Simulation summary

| compound | case | theory | length of lattice vector a [Å] | c [Å] | mean dopant-site bond length (CN = 3) [Å] | per-atom volume change ΔV/V0 [%] |
|---|---|---|---|---|---|---|
| tetragonal rutile VO2 | Se_O center, 6.25% Se substitution | r2SCAN meta-GGA | 4.858 | 2.864 | 2.448 | 13.90 |